Calculations on the WRu3Al2 (110) surface (space group P4/mmm) (8.5 Å film) with DFT-HSE06 yield a calculated band gap of 0.00 eV.
Calculations on the Sc4RuCo (100) surface (space group I422) (12.5 Å film) with DFT-HSE06 yield a calculated band gap of 0.00 eV.
Calculations on Cs2PtIClBr2 (space group Pm) with DFT-HSE06 yield a calculated band gap of 2.92 eV.
Calculations on Rb2CrCl4 (space group I4/mmm) with vdW-DF-cx yield a calculated band gap of 0.00 eV.
With DFT-HSE06, we obtain for NiPd5C2 (space group C2) a calculated band gap of 0.00 eV.
With HISS, we obtain for the Nb3N2 (10-11) surface (space group R-3c) (4.3 Å film) a calculated band gap of 0.00 eV.
With HISS, we obtain for the (110) surface of Pd5Ni (space group P4/mmm) (7.7 Å film) a calculated band gap of 0.00 eV.
With HISS, we obtain for the (100) surface of Pd3Se2 (space group Cmcm) (5.4 Å film) a calculated band gap of 0.00 eV.
Calculations on a 2D sheet of MnCr2O8 (space group P-3) (1 layer) with DFT-HSE06 yield a calculated band gap of 3.01 eV.
With DFT-HSE06, we obtain for Pb4TeSO10 (space group Cm) a calculated band gap of 2.86 eV.
Calculations on ordered CaNi2Al1.5Ga0.5 (space group C222) with r2SCAN-L yield a calculated band gap of 0.00 eV.
Calculations on Pd2NiSn4 (space group R-3m) with DFT-HSE06 yield a calculated band gap of 0.00 eV.